DFT results

Q: What does r²SCAN+SOC give for InSn2Te3 (space group P-3m1)?
A: The D(E) averaged from about 0.2 eV below to about 0.2 eV above EF is 0.351 states/eV per atom.

Q: What does r2SCAN give for the (11-20) facet of rhombohedral Al1 Au1 Sr2 (space group No. 160) (thickness t = 6.7 Å)?
A: The D(E) averaged from about 0.2 eV below to about 0.2 eV above EF is 0.877 states/eV per atom.

Q: What does HSE06 give for the (110) facet of tetragonal Pd3 Pt5 (space group No. 123) (thickness t = 3.9 Å) (remark: doubtful)?
A: The D(E) averaged from about 0.2 eV below to about 0.2 eV above EF is 1.063 states/eV per atom.

Task: estimate the r2SCAN result for hexagonal Ag1 Al3 Ge2 Sc3 (space group No. 189).
Answer: D(E) averaged from about 0.2 eV below to about 0.2 eV above EF 0.517 states/eV per atom

Q: What does r2SCAN give for the (010) facet of orthorhombic Ag1 Cr1 Se3 Sn1 (space group No. 63) (thickness t = 14.4 Å)?
A: The D(E) averaged from about 0.2 eV below to about 0.2 eV above EF is 0.103 states/eV per atom, the near-EF spin polarization is 82.75 % and the largest local spin magnetic moment μ_spin is 3.072 μ_B.

Q: What does PBEsol give for tetragonal Co1 Cu1 Ni1 Ti1 (space group No. 99)?
A: The D(E) averaged from about 0.2 eV below to about 0.2 eV above EF is 0.480 states/eV per atom, the ⟨vF⟩ is 2.133 10⁵ m/s, the near-EF spin polarization is -19.64 %, the GH is 61.67 GPa, the Young's modulus E in the Hill approximation is 167.2 GPa and the second-order elastic constant C11 is 225.2 GPa.

Task: estimate the r2SCAN result for the (110) facet of tetragonal Pt1 Rh1 (space group No. 141) (thickness t = 6.8 Å).
Answer: D(E) averaged from about 0.2 eV below to about 0.2 eV above EF 1.565 states/eV per atom

Q: What does r²SCAN+SOC give for hexagonal C2 Sb1 Sc4 Te1 (space group No. 187)?
A: The D(E) averaged from about 0.2 eV below to about 0.2 eV above EF is 0.282 states/eV per atom.

Task: estimate the MS-PBEl result for hexagonal Ca1 Mg3 (space group No. 194).
Answer: D(E) averaged from about 0.2 eV below to about 0.2 eV above EF 0.570 states/eV per atom

Task: estimate the r²SCAN+SOC result for the (110) facet of tetragonal Hf1 Mo1 Nb2 (space group No. 123) (thickness t = 4.6 Å).
Answer: D(E) averaged from about 0.2 eV below to about 0.2 eV above EF 1.218 states/eV per atom

Task: estimate the HSE06 result for the (110) facet of tetragonal Hf1 Mg2 Zn3 (space group No. 123) (thickness t = 8.9 Å).
Answer: D(E) averaged from about 0.2 eV below to about 0.2 eV above EF 0.392 states/eV per atom

Task: estimate the r²SCAN+SOC result for tetragonal Cu1 Ir2 Ta1 (space group No. 139).
Answer: D(E) averaged from about 0.2 eV below to about 0.2 eV above EF 0.509 states/eV per atom and ⟨vF⟩ 5.055 10⁵ m/s

Task: estimate the PBEsol result for the (010) facet of orthorhombic C2 Co1 La1 (space group No. 38) (thickness t = 11.3 Å).
Answer: D(E) averaged from about 0.2 eV below to about 0.2 eV above EF 0.345 states/eV per atom

Task: estimate the LDA result for the (110) surface of Ti2VCN2 (space group I4/mmm) (8.3 Å film).
Answer: D(E) averaged from about 0.2 eV below to about 0.2 eV above EF 0.496 states/eV per atom

Q: What does LDA give for the (11-20) facet of rhombohedral P2 Sb1 Sn4 (space group No. 166) (thickness t = 10.2 Å)?
A: The D(E) averaged from about 0.2 eV below to about 0.2 eV above EF is 0.366 states/eV per atom.

Task: estimate the PBEsol result for the (100) facet of tetragonal Au1 Mg1 Zn2 (space group No. 119) (thickness t = 10.1 Å).
Answer: D(E) averaged from about 0.2 eV below to about 0.2 eV above EF 0.338 states/eV per atom